Within PBEsol, randomly placed Sb atoms on Ta sites in Ta (space group Im-3m) (12.0 per 100 lattice sites) is found to have a density ρ of 16.1 g/cm3 and a volume change relative to the perfect crystal with the same number of lattice sites (uncertainty at least 0.5 percentage points) of 2.4 %.